Calculated properties

PBEsol gives Zn3Hg5Se4Te4 (P1, no. 1) an alloy formation enthalpy from the I-42m parent compounds Hg2SeTe and Zn2SeTe of 11.86 meV/atom.

vdW-DF3-opt1 gives ZnHgSeTe (C2, no. 5) (remark: doubtful: it includes the strain energy of another functional's geometry) an alloy formation enthalpy from the I-42m parent compounds Hg2SeTe and Zn2SeTe of 7.394 meV/atom.